Simulation summary

- W diffusion along the bcc-Mo Σ13 (431)[$\bar{1}$11] symmetrical tilt grain boundary: r²SCAN (remark: this method missed its lab check) energy difference between substitutional W and the most stable state of W there 0.00 eV, relative energy of the substitutional W–vacancy pair on Mo sites, referenced to the most stable W state there 1.78 eV, energy penalty for W as an interstitial or interstitialcy relative to its most stable state there 2.24 eV